Calculated properties

scalar-relativistic MP2 gives an isolated pair of neutral Ga and Br atoms (lowest electronic state found, head-on collision, by centre-of-mass energy) (remark: not checked against measurements) a distance of closest approach at 1 eV of 1.712 Å, a distance of closest approach at 3 eV of 1.648 Å, a distance of closest approach at 10 eV of 1.502 Å, a distance of closest approach at 30 eV of 1.297 Å, a distance of closest approach at 100 eV of 1.032 Å and a distance of closest approach at 300 eV of 0.809 Å.
HSE06 hybrid DFT gives V_Si near the SiO2/Si0.75Ge0.25(001) interface (Si0.75Ge0.25 pseudomorphic to Si) (8.9 Å into the Si0.75Ge0.25 from interface 2, at a site bonded to 1 Ge + 3 Si) (remark: one site in one model; a nearby site is lower; a lower state of another sort isn't counted; not converged with the cell's size; this method missed its lab check) a vertical CTL from q = 0 to q = -1 with respect to the Si0.75Ge0.25 VBM of 0.72 eV, a lattice relaxation energy following the vertical 0 → -1 transition of 0.25 eV, a vertical CTL from q = -1 to q = 0 with respect to the Si0.75Ge0.25 VBM of 0.13 eV, a lattice relaxation energy following the vertical -1 → 0 transition of 0.34 eV and a mass-weighted structural difference between the equilibrium geometries in charge states 0 and -1 of 8.3 amu^½ Å.
PBE0-D3(BJ)//ωB97X-D3(BJ) predicts that the gas-phase dissociative ionization e⁻ + CoCp(CO) → CoCp + CO⁺ + 2 e⁻ (remark: not checked against measurements) has a 0 K thermochemical limit for the reaction of 16.07 eV.
HISS predicts that an O vacancy in amorphous In-Ga-Zn oxide (In:Ga:Zn = 1:1:2) (mean over sites) (remark: a learned potential made the glass; not checked against measurements; some of its traps are shallow in r2SCAN, and may ionise in a larger cell) has a (2+/0) level's depth below the conduction band minimum of 0.35 eV, an Ec − E(+2/0), both charge states taken after any downhill hop of 0.25 eV and a +2/0 transition level below the conduction band, with both charges kept at one site of 0.43 eV.
vdW-DF2 gives SiI4 adsorbed on the clean Si-Co-Si-terminated CoSi2(111) surface (coverage 0.91 per nm², reacted: split into SiI2 (on Co and Si) and 2 × I (on Co and Si), 2 I-Si bonds opened) (remark: not checked against measurements; other products may be lower) a reactive chemisorption energy, gas-phase reference (negative = exothermic) of -1.51 eV.
HSE06 on r²SCAN geometries predicts that an O atom (bonded to 2 In and 2 Zn at 1.98 to 2.29 Å) in amorphous InGaZnO4 generated with a cooling rate of 3 K/ps (defect-free, quenched sample 8) (remark: such values missed their lab check; a learned potential made the glass) has a ¹⁷O quadrupolar coupling constant C_Q of 1.90 MHz.
r²SCAN+rVV10//rev-vdW-DF2 gives SiCl4 adsorbed on Si/Ti-terminated Ti5Si3(0001) (remark: the same calculation in rev-vdW-DF2 missed its lab check; run without spin, with rev-vdW-DF2's change with spin added; the program warned about an electronic state; some starts fell apart, so it may be short-lived) an E_ads (negative if bound) of -2.31 eV and a ΔE_form with HCl, SiH4 and H2 gases as the energy reference of -5.64 eV.
HSE06//r²SCAN+rVV10 predicts that the removal of one surface atom as GeO(g) on H/Si0.5Ge0.5(100)-(2×1) (one H per dimer atom) + 19.6 O(ads) per nm² (1.23 nm² cell) (remark: not checked against measurements; a rebuilt layer, which a real surface needn't reach; an upper bound; one random arrangement of the alloy) has an E_rem, lowest value among the sites found, any ligands sourced from the surface of 2.37 eV.